[r²SCAN] Hg2Ge2P3Sb (C2): lowest ω_opt(Γ) (< 0 if imaginary) = 30.45 cm^-1